DFT results

1. Ti3Ni4Bi4 (space group I-42m, #121): r²SCAN elastic stiffness C11 183 GPa, elastic stiffness C12 74.9 GPa, elastic stiffness C13 72.9 GPa, elastic stiffness C33 177 GPa, elastic stiffness C44 54.6 GPa, elastic stiffness C66 58.1 GPa
2. MgCr2SnSe6 (space group R3): r²SCAN and HSE06 elastic stiffness C11 124 GPa, elastic stiffness C12 49.1 GPa, elastic stiffness C13 48.1 GPa, elastic stiffness C33 109 GPa, elastic stiffness C44 42.3 GPa, elastic stiffness C14 -5.7 GPa
3. Li2SeO4·H2O (space group P2_1, #4): r²SCAN elastic stiffness C44 26.4 GPa, elastic stiffness C55 15.2 GPa, elastic stiffness C66 14.5 GPa, elastic stiffness C15 -2.7 GPa, elastic stiffness C25 1.6 GPa, elastic stiffness C35 1.7 GPa
4. CoAl3O6 (space group R3, #146): r²SCAN+U elastic stiffness C15 -17.9 GPa
5. Tl3V5O14 (space group P31m, #157): r²SCAN elastic stiffness C11 140 GPa, elastic stiffness C12 75.1 GPa, elastic stiffness C13 25.5 GPa, elastic stiffness C33 25.7 GPa, elastic stiffness C44 16.0 GPa, elastic stiffness C15 0.8 GPa
6. ZnMnIn2O6 (space group R3, #146): r²SCAN+U and HSE06 elastic stiffness C11 304 GPa, elastic stiffness C12 153 GPa, elastic stiffness C13 98.6 GPa, elastic stiffness C33 209 GPa, elastic stiffness C44 58.1 GPa, elastic stiffness C14 18.4 GPa
7. KSmP2S6 (space group P2_1, #4): r²SCAN elastic stiffness C11 47.6 GPa, elastic stiffness C12 16.9 GPa, elastic stiffness C13 12.9 GPa, elastic stiffness C22 43.4 GPa, elastic stiffness C23 14.9 GPa, elastic stiffness C33 28.2 GPa
8. CuAl2CrTi2S8 (space group Cm, #8): r²SCAN+U and HSE06 elastic stiffness C44 36.1 GPa, elastic stiffness C55 40.7 GPa, elastic stiffness C66 41.5 GPa, elastic stiffness C15 -9.8 GPa, elastic stiffness C25 8.2 GPa, elastic stiffness C35 -0.7 GPa
9. Bi3AsTe6 (space group R3m): r²SCAN+rVV10 and r²SCAN elastic stiffness C11 74.4 GPa, elastic stiffness C12 19.6 GPa, elastic stiffness C13 18.8 GPa, elastic stiffness C33 31.7 GPa, elastic stiffness C44 20.0 GPa, elastic stiffness C14 10.4 GPa
10. VWSe2S2 (space group P-6m2, #187): r²SCAN+U+rVV10 and HSE06 elastic stiffness C11 189 GPa, elastic stiffness C12 58.8 GPa, elastic stiffness C13 9.2 GPa, elastic stiffness C33 46.3 GPa, elastic stiffness C44 13.0 GPa
11. BaSi7N10 (space group Pc, #7): r²SCAN elastic stiffness C44 100 GPa, elastic stiffness C55 117 GPa, elastic stiffness C66 118 GPa, elastic stiffness C15 -15.1 GPa, elastic stiffness C25 -17.6 GPa, elastic stiffness C35 -10.0 GPa
12. Li2AgSb (space group F-43m): r²SCAN elastic stiffness C11 59.7 GPa, elastic stiffness C12 45.9 GPa, elastic stiffness C44 52.2 GPa
13. ordered Sr3.5Ca0.5PtO6 (space group R32, #155): r²SCAN elastic stiffness C11 172 GPa, elastic stiffness C12 72.6 GPa, elastic stiffness C13 66.9 GPa, elastic stiffness C33 229 GPa, elastic stiffness C44 64.1 GPa, elastic stiffness C14 7.1 GPa
14. CuGa5Te8 (space group C2): r²SCAN+rVV10 and r²SCAN elastic stiffness C44 30.8 GPa, elastic stiffness C55 14.9 GPa, elastic stiffness C66 30.7 GPa, elastic stiffness C15 -0.1 GPa, elastic stiffness C25 0.0 GPa, elastic stiffness C35 0.0 GPa
15. Zr2TiNi4Sb4 (space group I-42m): r²SCAN elastic stiffness C11 219 GPa, elastic stiffness C12 70.4 GPa, elastic stiffness C13 68.6 GPa, elastic stiffness C33 220 GPa, elastic stiffness C44 62.6 GPa, elastic stiffness C66 69.4 GPa
16. CdGaON (space group Pca2_1, #29): r²SCAN elastic stiffness C44 44.6 GPa, elastic stiffness C55 55.3 GPa, elastic stiffness C66 42.8 GPa